{"formula": "NaBaSn2", "sg": "Pnma, orthorhombic", "xc": "r2SCAN+rVV10", "modulus of rigidity (G) [GPa]": 17, "Young modulus [GPa]": 43}
{"formula": "Ba4Mn3O10", "sg": "Cmce, orthorhombic", "xc": "r2SCAN+U", "modulus of rigidity (G) [GPa]": 57, "Young modulus [GPa]": 145}
{"formula": "lithium potassium sulphate (KLiSO4)", "sg": "Pna2_1, orthorhombic", "xc": "DFT (r2SCAN)", "modulus of rigidity (G) [GPa]": 17, "Young modulus [GPa]": 44}
{"formula": "In3CrO6", "sg": "R-3, rhombohedral", "xc": "DFT (r2SCAN)", "modulus of rigidity (G) [GPa]": 72, "Young modulus [GPa]": 190}
{"formula": "lead hexathiohypodiphosphate (Pb2P2S6)", "sg": "P2_1/c, monoclinic", "xc": "r2SCAN+rVV10", "modulus of rigidity (G) [GPa]": 17, "Young modulus [GPa]": 45}
{"formula": "CdSn2As2", "sg": "I4_1/amd, tetragonal", "xc": "DFT (r2SCAN)", "modulus of rigidity (G) [GPa]": 20, "Young modulus [GPa]": 52}
{"formula": "KMgSb", "sg": "P4/nmm, tetragonal", "xc": "DFT (r2SCAN)", "modulus of rigidity (G) [GPa]": 16, "Young modulus [GPa]": 40}
{"formula": "α-rhombohedral boron", "xc": "DFT (r2SCAN)", "modulus of rigidity (G) [GPa]": 210, "Young modulus [GPa]": 476, "expt.": "B (phase not stated): shear modulus = 179.2 GPa, Young's modulus = 400 GPa"}
{"formula": "CaIr2GaSi", "sg": "P4/nmm, tetragonal", "xc": "DFT (r2SCAN)", "modulus of rigidity (G) [GPa]": 58, "Young modulus [GPa]": 155}
{"formula": "LiYF4", "sg": "I41/a", "xc": "DFT (r2SCAN)", "modulus of rigidity (G) [GPa]": 34, "Young modulus [GPa]": 90, "expt.": "shear modulus = 32 GPa, Young's modulus = 76 GPa (laser rod material)"}
{"formula": "CaSc2S4", "sg": "Pnma, orthorhombic", "xc": "r2SCAN+rVV10", "modulus of rigidity (G) [GPa]": 42, "Young modulus [GPa]": 107}
{"formula": "MnSnF6", "sg": "R-3, rhombohedral", "xc": "DFT (r2SCAN)", "modulus of rigidity (G) [GPa]": 21, "Young modulus [GPa]": 43}